At the LAK on r2SCAN geometries level, an O atom (bonded to 2 In and 1 Ga; 2.66 Å from the defect) at an O vacancy holding two H (charge +2; as one H on metal and a hydroxyl; the missing O was bonded to 2 In and 2 Zn; nearest metals Zn at 1.9 Å, In at 2.2 Å, In at 2.5 Å, Zn at 2.6 Å and Ga at 3.3 Å) in amorphous mixed oxide of indium, gallium and zinc in the atomic proportions 1:1:2 (remark: such values missed their lab check; a learned potential made the glass) shows a quadrupole coupling C_Q of ¹⁷O of 4.59 MHz.
According to r2SCAN+rVV10//rev-vdW-DF2, CCHNH(ads) → CCHN(ads) + H(ads) on CoSi$_{2}$(110) with mixed Co/Si termination (remark: not checked against measurements) has a reaction energy (each species adsorbed separately) of 0.20 eV.
According to HSE06 on r2SCAN geometries, an O atom (bonded to 1 In, 1 Ga and 2 Zn at 1.86 to 2.26 Å) in amorphous mixed oxide of indium, gallium and zinc in the atomic proportions 2:1:3 (non-defective cell, melt-quench realization 3) (remark: such values missed their lab check; a learned potential made the glass) has a quadrupole coupling C_Q of ¹⁷O of -2.22 MHz.
At the rev-vdW-DF2 level, the Al(CH$_{3}$)$_{3}$* → Al(CH$_{3}$)$_{2}$* + CH$_{3}$* step on a mixed Al/Co-terminated CoAl(110) slab carrying 6.6 co-adsorbed Cl per nm² (surface cell area 0.91 nm²) (remark: this method puts whole depositions too far uphill) shows a reaction energy (each species adsorbed separately) of -0.62 eV.
According to RPBE//rev-vdW-DF2, cyclo[CH2CH2CHCHCH] adsorbed on Si-terminated ZrSi2(021) (axes c < a < b) (remark: the same calculation in rev-vdW-DF2 missed its lab check) has a formation energy (against CH4(g) and H2(g)) of 5.72 eV.
At the DFT (PBEsol) level, the band of the Hf-Cl stretch of Cl bonded to Hf (one mode per cell) at the reacting site after the step Zr-O-H* + HfCl4 → Zr-O-HfCl3* + HCl (earlier: ZrCl4 binds at O-H and loses Cl as HCl, then H2O replaces the grafted group's Cl with OH, releasing HCl (three times)) on α-cristobalite SiO$_{2}$(101) surface with 4.9 single silanol groups per nm² (cell area 1.6 nm²) (remark: not checked against measurements; the product may have lower forms; less sure, as it couples to atoms that were held; rough, from few k-points) shows an infrared intensity (per cell, summed over both in-plane directions) of 53 km/mol.
According to DFT (r2SCAN), interstitial Sb in amorphous Ta$_{36}$Si$_{14}$N$_{50}$ (relaxation started from the biggest holes in the network, averaged over sites) (remark: this method missed its lab check; a learned potential made the glass; the glass settled further at some sites; an estimate, as the glass settled further at some sites; other atoms move most in some hops; single hops understate the barrier to diffusion) has a solution energy at the easiest hop's saddle (against bulk Sb) of 4.22 eV.
At the ωB97M-V/SMD//B3LYP-D4 level, Si-N bond breaking by 2 HF (aqueous, Si3N4 cluster model Si(NH$_{2}$)F$_{2}$-NHSiH$_{3}$) (explicit solvation by 3 extra waters, 1 molar etchant in preassociated form, associative channel) (remark: this method missed its lab check; in ωB97M-V/SMD it lies below a neighboring minimum, so is no barrier from that side) shows a Gibbs energy of the third transition state relative to the separated reactants (2 H transfers, 25 °C) of -50.6 kJ/mol.
At the r2SCAN on HSE06 geometries level, a substitutional Cr impurity at the Ti site in rutile (O$_{2}$Ti) (charge +1, spin 1/2, about C1 symmetry, nucleus: Cr with 6 O at 1.62 to 2.25 Å, part of the defect and with the most spin) (remark: not checked against measurements) shows a quadrupole coupling eQVzz/h of ⁵³Cr of -37.2 MHz.
According to RPBE + harmonic transition-state theory on rescaled r2SCAN geometries and vibrations, $\mathrm{F_{i}}$ diffusion in CMo$_{2}$ (space group Pbcn) (∥ [001] (fastest axis), P_F$_{2}$ = 1 bar, hypothetical dilute solid solution with no compound formed) (remark: not checked against measurements) has a log10 of the permeability in atoms/(m s) (100 °C) of -1.9, a log10 of the permeability in atoms/(m s) (400 °C) of 6.8 and a log10 of the permeability in atoms/(m s) (800 °C) of 10.9.
According to PBE0-D3(BJ)//ωB97X-D3(BJ), the gas-phase dissociative electron attachment e⁻ + GaMe2(iPr-amd) → GaMe(iPr-amd)⁻ + CH3 (iPr-amd: N,N'-diisopropylacetamidinato) (remark: not checked against measurements) has a thermochemical threshold energy at 0 K of 2.47 eV.
According to ωB97M-V/SMD//B3LYP-D4, the aqueous oxidation of the Si-Si bond of SiHF-Si on an edge of a ten-atom cage cut from silicon and capped with H, as on a (100) face (a cluster model of silicon) by ClO⁻ (3 further explicit waters, etchant at 1 mol/L, an alternative to the lowest path found, one-step oxidation) (remark: this method missed its lab check; only the oxidant's O transfer was searched, and its Cl transfer may be much faster) has a Gibbs energy barrier at 25 °C (largest rise from the reactants or any minimum reached first) of 36.8 kJ/mol.